First-principles data

Crystal & Space group & Functional & Result \\
\hline
ErHg2 & P6/mmm & DFT (r2SCAN) & bare Drude plasma energy 5.74 eV; lowest principal unscreened plasma frequency 4.95 eV; position of the lowest plasmon resonance 7.47 eV; Q_LSP (−ε′/ε″) at 633 nm 0.28; solar energy absorption of an opaque layer 39 %; daylight transmittance of a 10 nm film 30 % \\
Cs2Ag2NpSe4 & C2/m & hybrid DFT (HSE06) & calculated min. direct gap 1.57 eV \\
HfGeVO6 & P42nm, no. 102 & r²SCAN+U & me* (∥ ab) 8.9 m0 \\
CoAuS2 & R-3m, no. 166 & hybrid DFT (HSE06) & calculated min. direct gap 2.70 eV; bandgap calculated with spin–orbit coupling (SOC) 1.19 eV; calculated lowest direct energy gap with spin–orbit effects 2.69 eV \\